Calculated properties

| compound | symmetry | theory | result |
|---|---|---|---|
| ordered SrSe₀.₅S₀.₅ | R3̄m, #166 | r²SCAN+rVV10 | electrons per atom (filled shells, Se 4p) 5.5; band centre from the valence band top (filled shells, Se 4p) -1.06 eV; electrons per atom (filled shells, S 3p) 5.5; band centre from the valence band top (filled shells, S 3p) -1.37 eV |
| Ba₃In₂O₄S₂ | I4/mmm, #139 | DFT (r2SCAN) | electrons per atom (filled shells, Ba 5p) 5.9; band centre from the valence band top (filled shells, Ba 5p) -11.07 eV; electrons per atom (filled shells, In 5s) 0.7; band centre from the valence band top (filled shells, In 5s) -5.19 eV; electrons per atom (filled shells, In 5p) 0.9; band centre from the valence band top (filled shells, In 5p) -3.11 eV |
| Tb3CuAl3Ge2 | P-62m | DFT (r2SCAN) | electrons per atom (filled shells, Ge 4s) 1.3; band centre from the Fermi level (filled shells, Ge 4s) -8.95 eV; electrons per atom (filled shells, Ge 4p) 3.0; band centre from the Fermi level (filled shells, Ge 4p) -2.88 eV |
| Ba2HoTaO6 | Fm-3m | DFT (r2SCAN) | electrons per atom (filled shells, O 2p) 5.1; band centre from the valence band top (filled shells, O 2p) -1.70 eV |